Computed values

H loss from adsorbed (CH₃)₂NNH₂ to give CH₃N(CH₂)NH₂* and H* on Ru(0001) after preadsorption of 1.9 C5H5 per nm², slab area 1.59 × 10⁻¹⁴ cm² per cell by RPBE//rev-vdW-DF2 (remark: the reactant is unbound in this method, so this means little) -> activation energy (Ea) relative to the adsorbed reactant state 0.78 eV
the reaction MoH2Cp2* → MoH2(Cp)* + (Cp)* on Mo(110) precovered with 4.6 NH per nm², 1.75 nm² cell by r2SCAN+rVV10//rev-vdW-DF2 (remark: the same calculation in rev-vdW-DF2 missed its lab check on clean surfaces' barriers; an adsorbate's ring lies on the surface, and has nearly left its metal) -> activation energy (Ea) relative to the adsorbed reactant state 0.40 eV